Calculated properties

1. C18H10Cl2 in P-1: rVV10 lowest optical phonon frequency at Γ (imaginary shown as negative) 25.92 cm⁻¹
2. Mg2LaTaO6 in R-3: PBEsol lowest optical phonon frequency at Γ (imaginary shown as negative) 75.32 cm⁻¹
3. FeCo3Au3 in Cm: MACE-MPA-0 (machine-learned potential) lowest optical phonon frequency at Γ (imaginary shown as negative) 62.35 cm⁻¹
4. CdZn4S2Te3 in Cm: PET-OMAD-S (machine-learned potential) lowest optical phonon frequency at Γ (imaginary shown as negative) 44.03 cm⁻¹
5. Ba2CdAs2 in Ibam: PET-OMAD-S (machine-learned potential) lowest optical phonon frequency at Γ (imaginary shown as negative) 50.27 cm⁻¹
6. Ti4CrN4 in I4/m: PBEsol lowest optical phonon frequency at Γ (imaginary shown as negative) 204.2 cm⁻¹
7. C10H5ClF2P2OS in P-1: rVV10 lowest optical phonon frequency at Γ (imaginary shown as negative) 28.19 cm⁻¹
8. Cs2HfF4Br2 in C2/m: PET-MAD-S 1.6 (machine-learned potential) (remark: doubtful: it relaxed to a cell whose proportions differ from the given one's by over 8%) lowest optical phonon frequency at Γ (imaginary shown as negative) 24.77 cm⁻¹
9. FeZn2InN in P4/mmm: PET-OMat-S (machine-learned potential) (remark: not the ground state) lowest optical phonon frequency at Γ (imaginary shown as negative) -89.15 cm⁻¹
10. Tl2PbBr4 in C2/m: PET-MAD-S 1.6 (machine-learned potential) lowest optical phonon frequency at Γ (imaginary shown as negative) 25.48 cm⁻¹
11. ordered AlAs0.5Sb0.5 in Aem2: MACE-MPA-0 (machine-learned potential) lowest optical phonon frequency at Γ (imaginary shown as negative) 59.91 cm⁻¹
12. CoC4N2H4Br2 in Cmmm: rVV10 lowest optical phonon frequency at Γ (imaginary shown as negative) -57.73 cm⁻¹
13. MnFe3Al2 in P-3m1: SevenNet-l3i5 (machine-learned potential) lowest optical phonon frequency at Γ (imaginary shown as negative) 100.3 cm⁻¹
14. Pb6Si3C in I-4m2: PET-OMat-S (machine-learned potential) lowest optical phonon frequency at Γ (imaginary shown as negative) -26.45 cm⁻¹
15. Ba2ZnO3 in P-3m1: SevenNet-0+D3(BJ) (machine-learned potential) lowest optical phonon frequency at Γ (imaginary shown as negative) -106.3 cm⁻¹
16. Mg2AuCu3 in R-3m: PET-OMat-S (machine-learned potential) lowest optical phonon frequency at Γ (imaginary shown as negative) 59.17 cm⁻¹
17. Nb4PbGaC2 in P-6m2: PET-MAD-S 1.6 (machine-learned potential) lowest optical phonon frequency at Γ (imaginary shown as negative) 54.37 cm⁻¹
18. RbNa2Tl3I6 in C2/m: PET-OMAD-S (machine-learned potential) lowest optical phonon frequency at Γ (imaginary shown as negative) 24.48 cm⁻¹
19. PbCaSn2O6 in P4/mmm: MACE-MPA-0 (machine-learned potential) lowest optical phonon frequency at Γ (imaginary shown as negative) -195.7 cm⁻¹
20. PdNi2In in I-4m2: SevenNet-l3i5 (machine-learned potential) lowest optical phonon frequency at Γ (imaginary shown as negative) 126.6 cm⁻¹
21. Bi2RuTiO6 in C2/m: MACE-MPA-0 (machine-learned potential) lowest optical phonon frequency at Γ (imaginary shown as negative) -213.8 cm⁻¹
22. Pb6SiGeO2 in P4/mmm: SevenNet-l3i5 (machine-learned potential) lowest optical phonon frequency at Γ (imaginary shown as negative) -128.9 cm⁻¹
23. CuCAsS in R3m: PET-OMat-S (machine-learned potential) lowest optical phonon frequency at Γ (imaginary shown as negative) -67.35 cm⁻¹
24. HgTaNi2 in P4/mmm: PBEsol lowest optical phonon frequency at Γ (imaginary shown as negative) 74.33 cm⁻¹